When MoCuCsSe4 in No. 82 (element: Cs) is calculated with PBEsol, harmonic, the one-dimensional root mean square displacement of cesium atoms at 298 K (PBEsol) is 0.174 Å.